Task: estimate the r2SCAN+rVV10 result for the reaction MoOF4 → MoOF3* + F* at a full inhibitor layer of (dimethylamino)trimethylsilane (bound by SiMe3(NMe2) + H* → SiC3H9* + C2H7N; 2.8 per nm²) on amorphous SiO2 with 4.1 OH per nm² (1.45 nm² cell) (remark: an unconfirmed saddle; one patch of a glass that a learned potential made; the slab has a lower form).
Answer: Bader charge of the reacting Si atom at the transition state 3.34 e, Bader charge of the reacting O atom at the transition state -1.37 e, Bader charge of the reacting Mo atom at the transition state 3.01 e and Bader charge of the reacting F atom at the transition state -0.71 e

Task: estimate the r2SCAN+rVV10 result for the etch step (*N)2(*NH)SiCl + HF(g) → (*N)2(*NH)SiF + HCl(g) (HF replacing Cl) on NH2/NH-terminated β-Si3N4(0001) (6.0 NH2/nm², 6.0 NH/nm²) (computational cell spanning 1.50 nm² in the surface plane) (remark: charges from the smooth valence density).
Answer: Bader charge of the reacting Si atom at the transition state 2.95 e, Bader charge of the reacting Cl atom at the transition state -0.74 e, Bader charge of the reacting F atom at the transition state -0.82 e and Bader charge of the reacting H atom at the transition state 0.71 e